Simulation summary

* monoclinic ordered Hg0.25Zn0.75Be2Se3 (Cm): r²SCANh theoretical E_gap 3.0 eV
* Cd5Zn(OH)S5Cl (Cm): HSE06+D3 theoretical E_gap 2.1 eV
* hexagonal aluminum monotelluride (P63/mmc): HSE06 theoretical E_gap 1.9 eV
* orthorhombic Zn25Be2S26 (zinc beryllium sulfide) (Imm2): DD-r²SCANH with spin-orbit coupling theoretical E_gap 3.4 eV
* orthorhombic La2SbS5 (Aea2): HSE06 theoretical E_gap 2.2 eV
* orthorhombic La2BN3 (Cmcm): r2SCAN theoretical E_gap 0.4 eV
* monoclinic Sr2Ca3O(O2)4 (C2/m): HSE06 theoretical E_gap 5.2 eV
* monoclinic Al3RuO6 (aluminum ruthenium oxide) (C2): HSE06 theoretical E_gap 1.8 eV
* orthorhombic CsCuThSe2S (Cmcm): HSE06 theoretical E_gap 2.7 eV
* triclinic CsZn4Ga5Te3Se9 (P1): r²SCAN+rVV10 theoretical E_gap 2.1 eV
* rhombohedral Ba4SnO6 (barium tin oxide) (R-3c): r2SCAN theoretical E_gap 3.2 eV
* tetragonal Li2ZnSiC2 (I-42d): DD-r²SCANH with spin-orbit coupling theoretical E_gap 2.2 eV
* monoclinic Li6W2Te3Se4 (C2): HSE06 theoretical E_gap 1.1 eV
* Pb(CO3)2 (R-3): HSE06 theoretical E_gap 2.8 eV
* orthorhombic stannic oxide (Pnma): HSE06 theoretical E_gap 3.1 eV [measured: SnO2 (P42/mnm): band gap = 3.6 eV (bulk)]
* NaPd2Pt6Si6 (Cmm2): r2SCAN theoretical E_gap 0.0 eV